We ran transition-state theory on rev-vdW-DF2//r2SCAN+rVV10 (no better than guessing on published processes) on the initial uptake of WCl5 after the inhibitor aniline (100 Pa; a full layer wherever it stays) on bare W(110) versus amorphous SiO2 with 4.1 OH per nm² (precursor at 10 Pa) (remark: this method missed its lab check on sticking probabilities; first steps on ideal surfaces, not a film's selectivity; one patch of a glass that a learned potential made; the slab has a lower form; this approach missed its lab check on selectivity; uptake on W(110) may be too high) and found that its log10 of the uptake rate on W(110) over that on SiO2 (250 °C) is 1.3, its log10 of the uptake rate on W(110) over that on SiO2 (400 °C) is 2.0 and its log10 of the uptake rate on W(110) over that on SiO2 (550 °C) is 2.3.